DFT results

At the harmonic transition-state theory on r²SCAN+rVV10//rev-vdW-DF2 level, NH3* → NH2* + H* on Ru(10-15) with 1.2 nm⁻² of preadsorbed 1,3-cyclohexadiene (1.69 nm² cell, chd: 1,3-cyclohexadiene) (remark: the same calculation in rev-vdW-DF2 missed its lab check on clean surfaces' barriers; any barrier to entering the layer is left out) shows a log10(reaction probability per collision from the gas) at 300 °C, site blocking by the layer ignored of -0.3.